Simulation summary

PET-OMat-S (machine-learned potential) gives GaNiPdRh in F-43m (-2% biaxial strain in the (001) plane) an E(ε) − E(0) of 0.879 meV per atom and a mean in-plane normal stress in the tension-positive convention of -0.327 GPa.
EAM (force field) gives MoTa3W2 in Cmmm (-0.5% biaxial strain in the (100) plane) an E(ε) − E(0) of 1.070 meV per atom and a mean in-plane normal stress in the tension-positive convention of -2.051 GPa.
DFT-PBEsol gives Ga3Al3As2Sb4 in P3m1 (-2.4% biaxial strain in the (10-10) plane) an E(ε) − E(0) of 11.74 meV per atom and a mean in-plane normal stress in the tension-positive convention of -2.849 GPa.
DFT (r2SCAN) gives Fe6IrPtTi8 in I4/mmm (-3% biaxial strain in the (110) plane, other dimensions held) (remark: doubtful) an E(ε) − E(0) of 39.53 meV per atom.